r2SCAN+rVV10 run on a-SiO2 terminated by OH at an areal density of 4.1 nm⁻², band of the C-C stretch of CH bonded to two C and Ru (the lower in wavenumber of 2 such; one mode per cell) at the reacting site before the step O-H* + O-Ru(C5H5)* → (O)2Ru* + CpH (earlier: RuCp2 binds at O-H and loses Cp as CpH), supercell cross-section 1.5 nm² (remark: not checked against measurements; one small patch, and a learned potential made the glass) finished: per-cell infrared absorption intensity for light polarized normal to the surface = 0.6 km/mol